Computed values

[HSE06] BiHfIrO6 (P-31c): max abs(m) in Ir atomic spheres = 0.91 μ_B, max abs(m) in O atomic spheres = 0.14 μ_B